C (space group Fd-3m), point defect Pt<sub>C</sub>, defect charge +2, conc. 1E20 cm-3, temp. 300 K, relaxation-time approx., w/o free-carrier scattering
functional: PBEsol (partly with r²SCAN force constants) + T-matrix and Boltzmann transport
remark: the same calculation in r2SCAN missed its lab check on dopants that give free carriers; from a small supercell, whose images affect the defect strongly
phonon frequency at 50% cumulative lattice thermal conductivity: 13 THz
phonon MFP at 50% thermal conductivity accumulation: 160 nm

beta-N<sub>4</sub>Si<sub>3</sub>, point defect P<sub>Si</sub>, defect charge +1, conc. 1E20 cm-3, temp. 300 K, relaxation-time approx., w/o free-carrier scattering
functional: HSE06 (partly with r²SCAN force constants) + T-matrix and Boltzmann transport
remark: the same calculation in r2SCAN missed its lab check on dopants that give free carriers; the defect's scattering is probably a little low; this method makes the pure crystal's conductivity far too high
phonon frequency at 50% cumulative lattice thermal conductivity: 4.7 THz
phonon MFP at 50% thermal conductivity accumulation: 270 nm

wurtzite OZn, point defect Mg<sub>Zn</sub>, BTE-RTA at 300 K, neutral defect density of 1e20 cm^-3
functional: HSE06 (partly with r²SCAN force constants) + T-matrix and Boltzmann transport
remark: the same calculation in r2SCAN missed its lab check
phonon frequency at 50% cumulative lattice thermal conductivity: 2.0 THz
phonon MFP at 50% thermal conductivity accumulation: 180 nm

zinc blende Ge<sub>0.5</sub>Si<sub>0.5</sub> (space group F-43m), point defect Cu<sub>i</sub>, ordered structure, +1 charge state, defect concentration 1×10²⁰ cm⁻³, 300 K, RTA, electron-phonon scattering neglected
functional: PBEsol (partly with r²SCAN force constants) + T-matrix and Boltzmann transport
remark: the same calculation in r2SCAN missed its lab check on dopants that give free carriers; the real, disordered material conducts heat much less well
phonon frequency at 50% cumulative lattice thermal conductivity: 1.3 THz
phonon MFP at 50% thermal conductivity accumulation: 310 nm

wurtzite AlN, point defect La<sub>Al</sub>, BTE-RTA at 300 K, neutral defect density of 1e20 cm^-3
functional: r²SCAN + T-matrix and Boltzmann transport
remark: this method missed its lab check
phonon frequency at 50% cumulative lattice thermal conductivity: 6.8 THz
phonon MFP at 50% thermal conductivity accumulation: 50 nm

α-Al2O3 (space group R-3c), W on Al's site, charge +3, no free-carrier scattering, 1e20 defects/cm³, 300 K, relaxation-time approximation
functional: PBEsol (partly with r²SCAN force constants) + T-matrix and Boltzmann transport
remark: the same calculation in r2SCAN missed its lab check on dopants that give free carriers; the defect's scattering is probably a little low
phonon frequency at 50% cumulative lattice thermal conductivity: 5.0 THz
phonon MFP at 50% thermal conductivity accumulation: 25 nm

4H-SiC (space group P63mc), Au on C's site, 4H polytype, hexagonal (h) C site, charge +1, no free-carrier scattering, 1e20 defects/cm³, 300 K, relaxation-time approximation
functional: HSE06 (partly with r²SCAN force constants) + T-matrix and Boltzmann transport
remark: the same calculation in r2SCAN missed its lab check on dopants that give free carriers; the defect's scattering is probably a little low; from a small supercell, whose images affect the defect strongly
phonon frequency at 50% cumulative lattice thermal conductivity: 6.4 THz
phonon MFP at 50% thermal conductivity accumulation: 64 nm

α-Ga<sub>2</sub>O<sub>3</sub> (space group R-3c), point defect In<sub>Ga</sub>, BTE-RTA at 300 K, neutral defect density of 1e20 cm^-3
functional: HSE06 (partly with r²SCAN force constants) + T-matrix and Boltzmann transport
remark: the same calculation in r2SCAN missed its lab check
phonon frequency at 50% cumulative lattice thermal conductivity: 2.5 THz
phonon MFP at 50% thermal conductivity accumulation: 56 nm

bixbyite In2O3 (space group Ia-3), Se on O's site, neutral, 1e20 defects/cm³, 300 K, relaxation-time approximation
functional: PBEsol (partly with r²SCAN force constants) + T-matrix and Boltzmann transport
remark: the same calculation in r2SCAN missed its lab check
phonon frequency at 50% cumulative lattice thermal conductivity: 1.2 THz
phonon MFP at 50% thermal conductivity accumulation: 180 nm

tetragonal GeO<sub>2</sub>, point defect C<sub>O</sub>, BTE-RTA at 300 K, neutral defect density of 1e20 cm^-3
functional: r²SCAN + T-matrix and Boltzmann transport
remark: this method missed its lab check; the change in the bonds probably reaches beyond the atoms calculated
phonon frequency at 50% cumulative lattice thermal conductivity: 3.9 THz
phonon MFP at 50% thermal conductivity accumulation: 68 nm

BN (space group F-43m), point defect O<sub>i</sub>, net charge +1, 1 unpaired e⁻, 1E20 defects/cc, temperature 300 K, relaxation-time approx., free-carrier scattering omitted
functional: HSE06 (partly with r²SCAN force constants) + T-matrix and Boltzmann transport
remark: the same calculation in r2SCAN missed its lab check on dopants that give free carriers; the defect's scattering is probably a little low; leaves out scattering by the defect's spin or reorientation; from a small supercell, whose images affect the defect strongly
phonon frequency at 50% cumulative lattice thermal conductivity: 6.6 THz
phonon MFP at 50% thermal conductivity accumulation: 560 nm

wurtzite GaN (space group P6<sub>3</sub>mc), point defect Hf<sub>Ga</sub>, defect charge +1, conc. 1E20 cm-3, temp. 300 K, relaxation-time approx., w/o free-carrier scattering
functional: PBEsol (partly with r²SCAN force constants) + T-matrix and Boltzmann transport
remark: the same calculation in r2SCAN missed its lab check on dopants that give free carriers; the defect's scattering is probably a little low; from a small supercell, whose images affect the defect strongly
phonon frequency at 50% cumulative lattice thermal conductivity: 2.1 THz
phonon MFP at 50% thermal conductivity accumulation: 320 nm

cubic BAs, Cu on B's site, charge -2, no free-carrier scattering, 1e20 defects/cm³, 300 K, relaxation-time approximation
functional: PBEsol (partly with r²SCAN force constants) + T-matrix and Boltzmann transport
remark: the same calculation in r2SCAN missed its lab check on dopants that give free carriers
phonon frequency at 50% cumulative lattice thermal conductivity: 3.2 THz
phonon MFP at 50% thermal conductivity accumulation: 200 nm

zinc blende InP, point defect Ge<sub>In</sub>, defect charge +1, conc. 1E20 cm-3, temp. 300 K, relaxation-time approx., w/o free-carrier scattering
functional: r²SCAN + T-matrix and Boltzmann transport
remark: this method missed its lab check on dopants that give free carriers; the defect's scattering is probably a little low
phonon frequency at 50% cumulative lattice thermal conductivity: 1.3 THz
phonon MFP at 50% thermal conductivity accumulation: 620 nm

cubic BP, point defect F<sub>P</sub>, charge state +1, 1 unpaired electron, off-center F, free-carrier scattering neglected, defect concentration 1×10²⁰ cm⁻³, T = 300 K, RTA
functional: HSE06 (partly with r²SCAN force constants) + T-matrix and Boltzmann transport
remark: the same calculation in r2SCAN missed its lab check on dopants that give free carriers; leaves out scattering by the defect's spin or reorientation; from a small supercell, whose images affect the defect strongly
phonon frequency at 50% cumulative lattice thermal conductivity: 2.7 THz
phonon MFP at 50% thermal conductivity accumulation: 700 nm

diamond cubic Si, point defect Ru<sub>Si</sub>, BTE-RTA at 300 K, neutral defect density of 1e20 cm^-3
functional: PBEsol (partly with r²SCAN force constants) + T-matrix and Boltzmann transport
remark: the same calculation in r2SCAN missed its lab check; from a small supercell, whose images affect the defect strongly
phonon frequency at 50% cumulative lattice thermal conductivity: 1.5 THz
phonon MFP at 50% thermal conductivity accumulation: 1100 nm

zinc blende AlP (space group F-43m), point defect B<sub>Al</sub>, BTE-RTA at 300 K, neutral defect density of 1e20 cm^-3
functional: r²SCAN + T-matrix and Boltzmann transport
remark: this method missed its lab check
phonon frequency at 50% cumulative lattice thermal conductivity: 2.5 THz
phonon MFP at 50% thermal conductivity accumulation: 350 nm

diamond-cubic Ge (space group Fd-3m), Ga on Ge's site, charge -1, no free-carrier scattering, 1e20 defects/cm³, 300 K, relaxation-time approximation
functional: r²SCAN + T-matrix and Boltzmann transport
remark: this method missed its lab check on dopants that give free carriers
phonon frequency at 50% cumulative lattice thermal conductivity: 1.5 THz
phonon MFP at 50% thermal conductivity accumulation: 340 nm

ZB AsGa, point defect H<sub>i</sub>, defect charge +1, conc. 1E20 cm-3, temp. 300 K, relaxation-time approx., w/o free-carrier scattering
functional: r²SCAN + T-matrix and Boltzmann transport
remark: this method missed its lab check on dopants that give free carriers; the defect's scattering is probably a little low; rough, as an atom is too loosely held to be harmonic
phonon frequency at 50% cumulative lattice thermal conductivity: 1.8 THz
phonon MFP at 50% thermal conductivity accumulation: 120 nm

α-BeO, point defect S<sub>O</sub>, BTE-RTA at 300 K, neutral defect density of 1e20 cm^-3
functional: r²SCAN + T-matrix and Boltzmann transport
remark: this method missed its lab check
phonon frequency at 50% cumulative lattice thermal conductivity: 8.7 THz
phonon MFP at 50% thermal conductivity accumulation: 60 nm

cubic GaP, point defect Sn<sub>Ga</sub>, defect charge +1, conc. 1E20 cm-3, temp. 300 K, relaxation-time approx., w/o free-carrier scattering
functional: r²SCAN + T-matrix and Boltzmann transport
remark: this method missed its lab check on dopants that give free carriers; the defect's scattering is probably a little low
phonon frequency at 50% cumulative lattice thermal conductivity: 1.7 THz
phonon MFP at 50% thermal conductivity accumulation: 610 nm

wurtzite InN, point defect Ge<sub>In</sub>, defect charge +1, conc. 1E20 cm-3, temp. 300 K, relaxation-time approx., w/o free-carrier scattering
functional: HSE06 (partly with r²SCAN force constants) + T-matrix and Boltzmann transport
remark: the same calculation in r2SCAN missed its lab check on dopants that give free carriers; the defect's scattering is probably a little low
phonon frequency at 50% cumulative lattice thermal conductivity: 1.7 THz
phonon MFP at 50% thermal conductivity accumulation: 480 nm

B1 MgO, point defect Pt<sub>Mg</sub>, defect conc. 1E20/cm³, zero charge, 2 unpaired e⁻, temp. 300 K, relaxation-time approx.
functional: PBEsol (partly with r²SCAN force constants) + T-matrix and Boltzmann transport
remark: the same calculation in r2SCAN missed its lab check; leaves out scattering by the defect's spin or reorientation
phonon frequency at 50% cumulative lattice thermal conductivity: 7.1 THz
phonon MFP at 50% thermal conductivity accumulation: 19 nm

cubic AlSb, point defect Sn<sub>Al</sub>, defect charge +1, conc. 1E20 cm-3, temp. 300 K, relaxation-time approx., w/o free-carrier scattering
functional: HSE06 (partly with r²SCAN force constants) + T-matrix and Boltzmann transport
remark: the same calculation in r2SCAN missed its lab check on dopants that give free carriers; the defect's scattering is probably a little low
phonon frequency at 50% cumulative lattice thermal conductivity: 1.5 THz
phonon MFP at 50% thermal conductivity accumulation: 210 nm

ZnInGaO4 (space group R3m), interstitial H, ordered model, charge +1, no free-carrier scattering, 1e20 defects/cm³, 300 K, relaxation-time approximation
functional: PBEsol (partly with r²SCAN force constants) + T-matrix and Boltzmann transport
remark: the same calculation in r2SCAN missed its lab check on dopants that give free carriers; the defect's scattering is probably a little low; the real, disordered material conducts heat much less well; rough, as an atom is too loosely held to be harmonic
phonon frequency at 50% cumulative lattice thermal conductivity: 1.3 THz
phonon MFP at 50% thermal conductivity accumulation: 220 nm

zinc-blende AlAs (space group F-43m), Cl on As's site, charge +2, no free-carrier scattering, 1e20 defects/cm³, 300 K, relaxation-time approximation
functional: PBEsol (partly with r²SCAN force constants) + T-matrix and Boltzmann transport
remark: the same calculation in r2SCAN missed its lab check on dopants that give free carriers; the defect's scattering is probably a little low; rough, as an atom is too loosely held to be harmonic
phonon frequency at 50% cumulative lattice thermal conductivity: 2.5 THz
phonon MFP at 50% thermal conductivity accumulation: 40 nm

ZB AsIn, point defect Ga<sub>In</sub>, BTE-RTA at 300 K, neutral defect density of 1e20 cm^-3
functional: HSE06 (partly with r²SCAN force constants) + T-matrix and Boltzmann transport
remark: the same calculation in r2SCAN missed its lab check
phonon frequency at 50% cumulative lattice thermal conductivity: 1.1 THz
phonon MFP at 50% thermal conductivity accumulation: 450 nm